* coherent Si0.5Ge0.5/Si(001) heterostructure with Si0.5Ge0.5 strained to the substrate, Ge atom (bonded to 1 Si at 2.42 Å and 2 Ge at 2.45 to 2.60 Å; 2.0 Å from the defect's centre; 4.9 Å into the Si0.5Ge0.5 from the interface) at a Si vacancy (charge 0; 3.5 Å into the Si0.5Ge0.5 from the interface) in a stack: HSE06 ΔSCF (remark: atoms' shifts narrowly missed their lab check; one small model of the interface) core-level Ge 2p binding-energy shift (relative to the mean line inside the Si0.5Ge0.5 without the defect) -0.01 eV